Calculated properties

When Ba2 In1 Te5 Y1 [Cmc2$_1$, no. 36] is calculated with r²SCAN, the density is 5.54 g/cm³, the energy above competing phases is -1 meV/atom and the cohesive energy is 4.01 eV/atom.
When Cu1 Ir2 Sc3 [Cmmm, no. 65] is calculated with r²SCAN, the density is 9.66 g/cm³, the energy above competing phases is 14 meV/atom, the cohesive energy is 5.89 eV/atom and the states at Fermi level is 0.51 per eV per atom.
When Cu1 Hf4 Rh1 [Cmmm, no. 65] is calculated with r2SCAN+rVV10, the density is 13.28 g/cm³, the energy above competing phases is 4 meV/atom, the cohesive energy is 6.51 eV/atom and the states at Fermi level is 0.49 per eV per atom.
We ran r²SCAN on KCa2Si3O8(OH) [P-1] and found that its density is 2.89 g/cm³, its energy above competing phases is 4 meV/atom and its cohesive energy is 5.85 eV/atom.
We ran r²SCAN on Fe2Co5Ni5 [Pmm2] and found that its density is 8.95 g/cm³, its energy above competing phases is 26 meV/atom, its cohesive energy is 4.75 eV/atom and its states at Fermi level is 0.57 per eV per atom.
When AgCuInGaTe4 [I-4] is calculated with r2SCAN+rVV10, the density is 6.00 g/cm³, the energy above competing phases is 5 meV/atom and the cohesive energy is 3.19 eV/atom.
We ran r2SCANh on ordered Cd$_{0.0625}$Zn$_{0.9375}$O [Cm, no. 8] and found that its density is 5.85 g/cm³ and its energy above competing phases is 10 meV/atom.
When double perovskite Sr$_2$LaBiO$_6$ is calculated with r²SCAN, the density is 6.47 g/cm³, the energy above competing phases is -16 meV/atom and the cohesive energy is 5.26 eV/atom.
We ran HSE06+D3 on Cu7FeV8O32 [C2/m] and found that its density is 4.68 g/cm³ and its energy above competing phases is 175 meV/atom.
When In3 O6 V1 [Ia$\bar{3}$, no. 206] is calculated with r2SCAN+U, the density is 6.56 g/cm³ and the energy above competing phases is 33 meV/atom.
We ran r²SCAN on C2 K2 Pd1 [P$\bar{3}$m1, no. 164] and found that its density is 2.91 g/cm³, its energy above competing phases is -25 meV/atom and its cohesive energy is 4.27 eV/atom.
When Fe2 Li4 Mn1 Ni3 O16 W2 [Cm, no. 8] is calculated with r2SCAN+U, the density is 5.77 g/cm³ and the energy above competing phases is 61 meV/atom.
When Au1 Ca16 O32 Si7 [Cm, no. 8] is calculated with HSEsol, the density is 3.37 g/cm³ and the energy above competing phases is 62 meV/atom.
We ran r²SCAN on Ag4 P2 S7 [C2/c, no. 15] and found that its density is 4.28 g/cm³, its energy above competing phases is -2 meV/atom and its cohesive energy is 3.24 eV/atom. Experimentally, Ag4 P2 S7 (C2/c) has a density of 4.36 g/cm³ (monoclinic, X-ray density, X-ray diffraction).
We ran r²SCAN on Ga1 Mg31 P32 Ru32 [Cm, no. 8] and found that its density is 6.00 g/cm³, its energy above competing phases is 11 meV/atom, its cohesive energy is 4.49 eV/atom and its states at Fermi level is 0.39 per eV per atom.
We ran r2SCAN-L on Ca6 Pd5 [C2/m, no. 12] and found that its density is 4.54 g/cm³ and its states at Fermi level is 0.34 per eV per atom.
We ran r²SCAN on Cd1 Ge2 Pt7 [I4/mmm, no. 139] and found that its density is 16.48 g/cm³, its energy above competing phases is -13 meV/atom, its cohesive energy is 5.23 eV/atom and its states at Fermi level is 0.39 per eV per atom.
We ran r²SCAN on N4 Sc1 Zr3 [Pm$\bar{3}$m, no. 221] and found that its density is 6.55 g/cm³, its energy above competing phases is 5 meV/atom, its cohesive energy is 7.06 eV/atom and its states at Fermi level is 0.28 per eV per atom.
We ran r2SCAN+rVV10 on Mo3 Se4 [R$\bar{3}$, no. 148] and found that its density is 6.70 g/cm³, its cohesive energy is 4.71 eV/atom and its states at Fermi level is 0.647 per eV per atom. Experimentally, Mo3 Se4 (R-3) has a density of 6.8 g/cm³ (X-ray density from lattice parameters).
When B4C [Cm] is calculated with r2SCAN+rVV10, the density is 2.55 g/cm³, the energy above competing phases is -45 meV/atom and the cohesive energy is 6.71 eV/atom. Experiment gives B4C (R-3m) a density of 2.52 g/cm³ (pore-free). Experiment gives B4C (rhombohedral, R-3m) a cohesive energy of 6.36 eV per atom (atomization energy from thermochemical data at 298 K).
When Mn3 Ni2 O8 [P6$_3$mc, no. 186] is calculated with r2SCAN+U, the density is 5.18 g/cm³ and the energy above competing phases is 54 meV/atom.
We ran r²SCAN on C1 Ni25 Si9 [P3, no. 143] (ISPIN = 1) and found that its density is 7.81 g/cm³, its cohesive energy is 5.12 eV/atom and its states at Fermi level is 0.585 per eV per atom.
When Li5 N4 Re1 [Pmmn, no. 59] is calculated with r2SCAN+rVV10, the density is 4.32 g/cm³, the energy above competing phases is -99 meV/atom and the cohesive energy is 4.34 eV/atom.
When In1 K1 Se2 [I4/mcm, no. 140] is calculated with r2SCAN+rVV10, the density is 4.65 g/cm³, the energy above competing phases is -85 meV/atom and the cohesive energy is 3.35 eV/atom.